First-principles data

With HSE06, we obtain for Mg on Al's site in θ-Al2O3 (C2/m) (charge +1, spin 1, on the Al site with 6 O at a mean 1.93 Å, about Cs symmetry, nucleus: O with 3 Al at 1.76 to 1.90 Å, 2.95 Å from the atom with the most spin, mean of 2 alike) an isotropic ¹⁷O hyperfine coupling a of -3.04 MHz, an axial ¹⁷O hyperfine coupling b (A∥ = a + 2b) of -3.30 MHz, a quadrupole coupling eQVzz/h of ¹⁷O of 2.44 MHz, a field-gradient asymmetry η of 0.25, a net spin on the atom (in its Voronoi cell) of 0.036 electrons and a net s spin on the atom (in its PAW sphere) of 0.001 electrons.

With DD-PBE0 on HSE06 geometries, we obtain for the Sr_{Hf}–W_{Hf} pair in monoclinic hafnium dioxide (charge +1, spin 1/2, about C1 symmetry, nucleus: O with 1 O at 2.07 Å and 4 Hf at 2.21 to 2.49 Å, 2.07 Å from the atom with the most spin) (remark: this charge is never the stable one) an isotropic ¹⁷O hyperfine coupling a of -77.7 MHz, an axial ¹⁷O hyperfine coupling b (A∥ = a + 2b) of -72.1 MHz, a quadrupole coupling eQVzz/h of ¹⁷O of -6.53 MHz and a net spin on the atom (in its Voronoi cell) of 0.440 electrons.

Calculations on the Al_{Zr}–Ta_{Hf} pair in ordered Hf0.5Zr0.5O2 (Pc) (polar orthorhombic phase, Hf and Zr in alternate (001) planes, charge +1, spin 1/2, about C1 symmetry, nucleus: O with 1 Ta at 2.04 Å and 2 Zr at 2.04 to 2.33 Å, 2.67 Å from the atom with the most spin) with r2SCAN on HSE06 geometries (remark: a lower, rearranged state exists; in a test radical the isotropic part was over 25% off the all-electron value) yield an isotropic ¹⁷O hyperfine coupling a of -12.2 MHz and an axial ¹⁷O hyperfine coupling b (A∥ = a + 2b) of -10.8 MHz.

With HSE06, we obtain for La on Zr's site next to N on O's site in monoclinic ZrO2 (P21/c) (charge -1, spin 1/2, on the O site with 4 Zr at a mean 2.21 Å, about C1 symmetry, nucleus: O with 2 Zr at 1.98 to 2.07 Å and 1 La at 2.24 Å, 4.49 Å from the atom with the most spin) (remark: this charge is never the stable one) an isotropic ¹⁷O hyperfine coupling a of -8.20 MHz, an axial ¹⁷O hyperfine coupling b (A∥ = a + 2b) of -2.77 MHz, a quadrupole coupling eQVzz/h of ¹⁷O of 1.37 MHz, a field-gradient asymmetry η of 0.29, a net spin on the atom (in its Voronoi cell) of 0.016 electrons and a net s spin on the atom (in its PAW sphere) of 0.001 electrons.